Calculated properties

1. bare TiN(100), TiBr4 adsorbed on a full inhibitor layer of aniline (bound by aniline → C6H6N* + ½ H2; 4.5 per nm²), 1.78 nm² cell: optB88-vdW//r2SCAN+rVV10 (remark: not checked against measurements) E_ads of the molecule (negative = bound) -0.57 eV
2. amorphous HfO2 with 6.7 OH/nm², reaction O-H* + ZrCl4 → O-ZrCl3* + HCl at a full inhibitor layer of butanethiol (bound by BuSH + OH* → C4H9S* + H2O; 3.3 per nm²), less one molecule per cell,, 1.19 nm² cell: rev-vdW-DF2//r2SCAN+rVV10 (remark: not checked against measurements; an unconfirmed saddle; one patch of a glass that a learned potential made) transition-state level, with the zero of energy at the separated reactants -0.59 eV, activation energy E_a referenced to the adsorbed state 0.90 eV, shift of the transition-state energy by the inhibitor, inhibited less uninhibited surface, each at its best site 0.72 eV